Simulation summary

MoNbTa2Te8 [Imm2, no. 44]
functional: r2SCAN
width of the spectral range with hyperbolic behavior: 0.00 eV
CIE 1976 a,b chroma: 1
CIELAB L*: 69
red–green coordinate a*: 0.00
b*: 1
minimum plasma frequency over polarization directions: 0.80 eV

Tl5Au6Cs3 [Immm, no. 71]
functional: r2SCAN
width of the spectral range with hyperbolic behavior: 0.00 eV
CIE 1976 a,b chroma: 1.1
CIELAB L*: 77
red–green coordinate a*: -1
b*: -1
minimum plasma frequency over polarization directions: 1.96 eV

Au6NdSi2 [P4/mmm, no. 123]
functional: r2SCAN
width of the spectral range with hyperbolic behavior: 0.00 eV
CIE 1976 a,b chroma: 4.2
CIELAB L*: 78
red–green coordinate a*: 2
b*: 4
minimum plasma frequency over polarization directions: 5.23 eV

TaNb4C4 [I4/m]
functional: r2SCAN+rVV10
width of the spectral range with hyperbolic behavior: 0.00 eV
CIE 1976 a,b chroma: 3
CIELAB L*: 78
red–green coordinate a*: 3
b*: 0.0
minimum plasma frequency over polarization directions: 3.84 eV